First-principles data

Within DFT-r2SCAN, Au-site Cd (4-fold site) in La<sub>2</sub>PdAu<sub>3</sub>Ge<sub>4</sub> (C222) (1 in every 9 substituted) is found to have a density of electronic states g(E) within roughly 0.4 eV on either side of the Fermi level of 0.367 states/eV per atom.

Within DFT-PBEsol, a neutral vacant Ca site in CaLaPd<sub>5</sub>As<sub>2</sub> (P4/mmm) (cell size N<sub>atoms</sub> = 36) is found to have a density of electronic states g(E) within roughly 0.4 eV on either side of the Fermi level of 0.450 states/eV per atom.

Within DFT-HSE06, Cd substituting for Cu in ZrCo4Cu (F-43m) (1 in 4) (remark: doubtful: the cell isn't fully relaxed) is found to have a density of electronic states g(E) within roughly 0.4 eV on either side of the Fermi level of 0.409 states/eV per atom, a spin polarisation near the Fermi level of -14.33 %, a net spin magnetization integrated over the cell of 26.28 μB and a maximum local spin moment of 1.995 μB.

A neutral Ag-on-Sn antisite defect (site 2 of 3) in La<sub>2</sub>AgAu<sub>3</sub>Sn<sub>4</sub> (P-4m2) (cell size N<sub>atoms</sub> = 30) was studied in DFT-PBEsol, where its density of electronic states g(E) within roughly 0.4 eV on either side of the Fermi level equals 0.387 states/eV per atom.

Within LAK, Ba<sub>6</sub>ScPbO<sub>2</sub> (Fm-3m) (remark: doubtful: the average over energy may be far from the value at the Fermi level itself, and can even change the other way) is found to have a density of electronic states g(E) within roughly 0.4 eV on either side of the Fermi level of 1.124 states/eV per atom.

Hf<sub>3</sub>Ir<sub>2</sub>Au<sub>3</sub> (P-62m) was studied in DFT-r2SCAN (remark: doubtful), where its density of electronic states g(E) within roughly 0.4 eV on either side of the Fermi level equals 0.451 states/eV per atom.

Neutral O in an interstitial position in Pt<sub>3</sub>Ag (C2/m) (cell size N<sub>atoms</sub> = 36) was studied in SG4, where its density of electronic states g(E) within roughly 0.4 eV on either side of the Fermi level equals 1.045 states/eV per atom.

Within rVV10, Nb2WSe2Te4 (P3m1) is found to have a density of electronic states g(E) within roughly 0.4 eV on either side of the Fermi level of 0.651 states/eV per atom.

Within LAK, Pt-site Ga in Pt<sub>2</sub>B (P6<sub>3</sub>/mmc) (1 in every 16 substituted) is found to have a density of electronic states g(E) within roughly 0.4 eV on either side of the Fermi level of 0.373 states/eV per atom.

Within DFT-PBEsol, Mn<sub>2</sub>Co<sub>2</sub>Ni<sub>2</sub>Au<sub>2</sub>N (Fmmm) is found to have a density of electronic states g(E) within roughly 0.4 eV on either side of the Fermi level of 0.818 states/eV per atom, a spin polarisation near the Fermi level of -22.50 %, a maximum local spin moment of 2.825 μB and a mixing energy relative to Mn<sub>2</sub>Ni<sub>4</sub>Au<sub>2</sub>N and Mn<sub>2</sub>Co<sub>4</sub>Au<sub>2</sub>N in the I4/mmm structure of 8.303 meV/atom.

Al-site Si (4-fold site) in Hf<sub>2</sub>Zr<sub>2</sub>Al<sub>2</sub>C<sub>5</sub> (Cm) (1 in every 6 substituted) was studied in DFT-PBEsol, where its density of electronic states g(E) within roughly 0.4 eV on either side of the Fermi level equals 0.264 states/eV per atom.

A neutral Mo interstitial in TaMo3Se6Te2 (P1) (24-atom cell) was studied in rVV10 (remark: doubtful: the cells may differ in a second way, such as a distortion that only some of them made, so their differences needn't come from the stated change), where its density of electronic states g(E) within roughly 0.4 eV on either side of the Fermi level equals 0.353 states/eV per atom.

Within DFT-HSE06, a neutral H interstitial in NbRuPt2 (P4/mmm) (32-atom cell) is found to have a density of electronic states g(E) within roughly 0.4 eV on either side of the Fermi level of 0.449 states/eV per atom.

NbCo<sub>4</sub>Al (F-43m) was studied in DFT-PBEsol, where its density of electronic states g(E) within roughly 0.4 eV on either side of the Fermi level equals 1.230 states/eV per atom, its spin polarisation near the Fermi level equals -13.20 % and its maximum local spin moment equals 0.274 μB.

Sb-site Bi (9-fold site) in Pd<sub>2</sub>Sb (Cc) (1 in every 12 substituted) was studied in DFT-r2SCAN, where its density of electronic states g(E) within roughly 0.4 eV on either side of the Fermi level equals 0.291 states/eV per atom.

Within DFT-HSE06, a neutral vacant Ni site (site 3 of 7) in CoNi<sub>7</sub>Ge<sub>4</sub> (Pm) (cell size N<sub>atoms</sub> = 24) is found to have a density of electronic states g(E) within roughly 0.4 eV on either side of the Fermi level of 0.308 states/eV per atom.

Se-site S (site 1 of 3) in Cr<sub>7</sub>Se<sub>8</sub> (C2/m) (1 in every 16 substituted) was studied in MS-PBEl, where its density of electronic states g(E) within roughly 0.4 eV on either side of the Fermi level equals 0.494 states/eV per atom, its spin polarisation near the Fermi level equals 5.33 %, its net spin magnetization integrated over the cell equals 7.36 μB and its maximum local spin moment equals 3.411 μB.

Ag<sub>4</sub>AuSn (C2/m) was studied in mTASK, where its density of electronic states g(E) within roughly 0.4 eV on either side of the Fermi level equals 0.245 states/eV per atom.

Within rev-vdW-DF2, TiVMo<sub>6</sub> (P4/mmm) is found to have a density of electronic states g(E) within roughly 0.4 eV on either side of the Fermi level of 0.652 states/eV per atom.

A neutral Al-on-La antisite defect in La<sub>2</sub>Ag<sub>3</sub>GaAl<sub>4</sub> (P-4m2) (cell size N<sub>atoms</sub> = 30) was studied in DFT-r2SCAN, where its density of electronic states g(E) within roughly 0.4 eV on either side of the Fermi level equals 0.415 states/eV per atom.

Within r²SCAN+rVV10, In7As2Sb5 (C2/m) is found to have a density of electronic states g(E) within roughly 0.4 eV on either side of the Fermi level of 0.512 states/eV per atom.

Within DFT-HSE06, Sr<sub>3</sub>InO (Pmma) is found to have a density of electronic states g(E) within roughly 0.4 eV on either side of the Fermi level of 0.432 states/eV per atom.

A neutral W-on-Mo antisite defect in W<sub>3</sub>Mo (P4/mmm) (cell size N<sub>atoms</sub> = 32) was studied in DFT-HSE06, where its density of electronic states g(E) within roughly 0.4 eV on either side of the Fermi level equals 0.345 states/eV per atom.

A neutral Sn-on-Co antisite defect in La<sub>3</sub>Co<sub>2</sub>Sn<sub>7</sub> (P2/m) (cell size N<sub>atoms</sub> = 24) was studied in DFT-r2SCAN, where its density of electronic states g(E) within roughly 0.4 eV on either side of the Fermi level equals 0.465 states/eV per atom.

Within DFT-r2SCAN, Al-site Si (14-fold site) in NpFe<sub>4</sub>Al<sub>8</sub> (I4/mmm) (12.5% Si-doped) is found to have a density of electronic states g(E) within roughly 0.4 eV on either side of the Fermi level of 0.540 states/eV per atom, a spin polarisation near the Fermi level of -14.21 %, a net spin magnetization integrated over the cell of 9.647 μB and a maximum local spin moment of 3.334 μB.

Vanadium-site La in paramontroseite VO<sub>2</sub> (1 in every 8 substituted) was studied in DFT-r2SCAN, where its density of electronic states g(E) within roughly 0.4 eV on either side of the Fermi level equals 0.195 states/eV per atom, its spin polarisation near the Fermi level equals 96.56 %, its net spin magnetization integrated over the cell equals 6 μB and its maximum local spin moment equals 1.382 μB.

In-site Sn in PdZnIn<sub>4</sub> (P4/mmm) (1 in every 16 substituted) was studied in DFT-r2SCAN, where its density of electronic states g(E) within roughly 0.4 eV on either side of the Fermi level equals 0.323 states/eV per atom.

Within rev-vdW-DF2, La<sub>2</sub>AgIn<sub>3</sub> (P3m1) is found to have a density of electronic states g(E) within roughly 0.4 eV on either side of the Fermi level of 0.433 states/eV per atom.

A neutral Ga-on-Pt antisite (site 3 of 4) in FePt9Ga2 (P4/mmm) (48-atom cell) was studied in DFT-r2SCAN (remark: not the ground state), where its density of electronic states g(E) within roughly 0.4 eV on either side of the Fermi level equals 0.544 states/eV per atom, its spin polarisation near the Fermi level equals 1.49 %, its net spin magnetization integrated over the cell equals 20.36 μB and its maximum local spin moment equals 3.653 μB.

Pd<sub>2</sub>As (Cc) was studied in SOGGA, where its density of electronic states g(E) within roughly 0.4 eV on either side of the Fermi level equals 0.382 states/eV per atom.

Na<sub>9</sub>Li<sub>6</sub>Mg (R3m) (near pair) was studied in DFT-PBEsol, where its density of electronic states g(E) within roughly 0.4 eV on either side of the Fermi level equals 0.499 states/eV per atom.

Within HISS, Zr<sub>7</sub>TiN<sub>8</sub> (P4/mmm) is found to have a density of electronic states g(E) within roughly 0.4 eV on either side of the Fermi level of 0.285 states/eV per atom.